Simulation summary

- Bi4Cs4HgRb4Zn (space group #12): PET-MAD-S 1.6 (machine-learned potential) S-wave velocity of the polycrystalline material 0.935 km/s, θD^el 82.21 K
- MnPd10 (space group C2/m): HSE06 hybrid DFT theoretical band gap 0.00 eV
- Hf4Nb2Al3C3 (space group C2/c), neutral Hf vacancy (site 1 of 2), 24-atom cell: DFT (PBEsol) mean density of states in a window of roughly ±0.4 eV centred on EF 0.447 states/eV per atom
- GaNbO4(001) (space group #13), 9.9 Å thin film: TM (remark: doubtful: it includes the strain energy of another functional's geometry) specific surface energy 1.45 J/m^2